DFT results

r²SCAN predicts that Ba₂RhPaO₆ (Fm-3m) has an energy separation to the next conduction band of 0.00 eV, an effective mass (holes) of 1.8 m_0, a m_dh* of 9.7 m_0, a 300 K effective density of valence-band states N_V of 7.6e+20 per cm³ and an energy offset between the first and second valence bands of 0.00 eV. r²SCAN gives Na₃PaF₈ (Pm-3m) an energy separation to the next conduction band of 0.00 eV, an effective mass (holes) of 3.8 m_0, a m_dh* of 7.3 m_0, a 300 K effective density of valence-band states N_V of 4.9e+20 per cm³ and an energy offset between the first and second valence bands of 0.00 eV.